C₁₃H₁₁Br₂NO (P1̄)
functional: r2SCAN+SOC
valence-band spin splitting Δ_v: 0.00 meV
valence-band spin-splitting strength α_v: 0.00 eV Å
magnitude of the conduction-band spin splitting: 0.00 meV
spin-splitting strength α in the conduction band: 0.00 eV Å

SnLiRbO₂ (C2/m)
functional: r2SCAN+rVV10
mean Bader effective charge Q_B of Rb: 0.82 e
mean Bader effective charge Q_B of Li: 0.87 e
mean Bader effective charge Q_B of Sn: 1.19 e
mean Bader effective charge Q_B of O: -1.44 e